Computed values

| crystal | space group | case | method | remark | work function φ [eV] |
|---|---|---|---|---|---|
| Cr1 F6 Sr1 | No. 166 | (112̄0) slab, 7.1-Å-thick slab | GGA-PBEsol | - | 7.06 |
| SrRuGa | P4/nmm | (101) surface, 15.1 Å film | DFT-LDA | - | 3.95 |
| η-AuSn₄ | No. 68 | (010) slab, 11.8-Å-thick slab | r²SCAN | - | 4.09 |
| Ag4 Cu1 | No. 129 | (101) slab, 11.3-Å-thick slab | r²SCAN | doubtful | 4.21 |
| La4Sc | - | (110) film, about 8 Å thick ({100} on the underlying cubic axes), with Gd for the outermost La | GGA-PBEsol | - | 3.14 |
| Ga1 Sb1 Sn2 | No. 122 | (110) slab, 11.2-Å-thick slab | vdW-DF-cx | - | 4.30 |
| La1 S1 Se1 Y1 | No. 160 | (112̄0) slab, 4.0-Å-thick slab | mBEEF | - | 2.69 |
| Au3 Ga2 Y1 | No. 12 | (001) slab, 12.7-Å-thick slab | r²SCAN | - | 3.92 |